Sc4Pd2Ag, (0001) thin film, about 15 Å thick (on the ordered crystal's own axes), with Er for the outermost Sc
functional: r2SCAN meta-GGA
mean density of states in a window of roughly ±0.2 eV centred on EF: 1.134 states/eV per atom
spin polarisation near the Fermi level: -30.42 %
maximum atom-resolved spin moment: 2.647 μB

NiAgS4 (P2/c), neutral Ni-on-Ag antisite, 24-atom cell, from the pure elements
functional: PET-OMat-S (machine-learned potential)
energy of formation: 0.05 eV

Pd2Bi2TeSe (P21, No. 4)
functional: PET-MAD-S 1.6 (machine-learned potential)
E_f: -0.38 eV per atom

HgAl2SeTe3 (P1)
functional: HSE06 hybrid DFT
computed maximum gap around the Fermi energy: 1.961 eV
computed E_LUMO − E_HOMO: 1.961 eV

orthorhombic CaNbO3, (100) surface plane, 8.5 Å film
functional: SevenNet-0 (machine-learned potential)
surface energy σ: 0.93 J m-2

güggenite (MgCu2O3), point defect Ir_{Mg}, 1 in 8
functional: r2SCAN+D3(BJ)-ATM
remark: doubtful
mean density of states in a window of roughly ±0.4 eV centred on EF: 0.242 states/eV per atom
net spin magnetisation per cell: 3.266 μB

Au2CuSn4 (C2/m, No. 12)
functional: r2SCAN meta-GGA
E_f: -0.07 eV per atom

Cs2ScCoBr6 (P-3m1, No. 164)
functional: DFT-LDA
remark: doubtful: it includes the strain energy of another functional's geometry
E_f: -1.77 eV per atom

Pt2Pd2Ni5 (C2/m, No. 12), (001) surface plane, 11.0 Å film
functional: AM05
mean density of states in a window of roughly ±0.2 eV centred on EF: 1.641 states/eV per atom
spin polarisation near the Fermi level: -71.02 %
maximum atom-resolved spin moment: 0.798 μB

GdNi4Si (Cmmm, No. 65)
functional: r2SCAN meta-GGA
mean density of states in a window of roughly ±0.4 eV centred on EF: 0.593 states/eV per atom
spin polarisation near the Fermi level: 6.66 %
G_Hill: 75.86 GPa
VRH Young's modulus: 197.5 GPa
maximum atom-resolved spin moment: 7.072 μB
Hill-averaged Poisson ratio: 0.302

Heusler alloy TiRu2Ge, (110) surface plane, 8.5 Å film
functional: r2SCAN meta-GGA
mean density of states in a window of roughly ±0.2 eV centred on EF: 0.472 states/eV per atom

TaNi6Ga (P4/mmm, No. 123)
functional: r2SCAN meta-GGA
lattice parameter a: 3.597 Å
length of lattice vector c: 7.114 Å

Pd3In (P63/mmc, No. 194), (10-10) surface plane, 9.8 Å film
functional: HSE12
remark: doubtful
mean density of states in a window of roughly ±0.2 eV centred on EF: 0.231 states/eV per atom

Al2TiO5 (Cmc21, No. 36)
functional: AK13
computed maximum gap around the Fermi energy: 3.561 eV
computed E_LUMO − E_HOMO: 3.561 eV

Ir5Rh4 (I4/mmm, No. 139), (001) surface plane, 5.7 Å film
functional: HSE06 hybrid DFT
E_vac − EF: 5.19 eV

ZrTa2MoS8 (Pmm2, No. 25)
functional: r2SCAN+D3(BJ)
volume: 19.9 Å^3/atom